Computed values

Within r²SCAN+rVV10, MgZrN2 [No. 166] is found to have a B_0 of 193 GPa.
NaLiCdSnS4 [No. 7] was studied in r²SCAN+rVV10, where its cell volume per atom equals 24.4 A^3/atom.
FeBeSi [No. 107] was studied in r2SCAN, where its heat of formation equals -0.25 eV atom⁻¹.
In4Si [No. 147] was studied in r2SCAN, where its magnetic moment equals 0.00 μ_B/atom.
CuNi4Se5 [P21/m] was studied in r²SCAN+rVV10, where its heat of formation equals -0.32 eV atom⁻¹.
AgMoO(PO4) [No. 15] was studied in r²SCAN+U, where its cell volume per atom equals 12.3 A^3/atom.
Y2MnBBi [P2/c] was studied in r²SCAN+rVV10 (remark: the magnetic order is undecided), where its site magnetic moment (max.) equals 3.64 μ_B, its magnetic polarization J equals 0.13 T, its magnitude of the spin polarisation P at the Fermi energy equals 2 % and its energy advantage of parallel spin alignment over the best alternative arrangement equals -95 meV per magnetic atom.
Within HSE06, SrLa2MoO7 [No. 14] is found to have a computed band gap of 3.90 eV.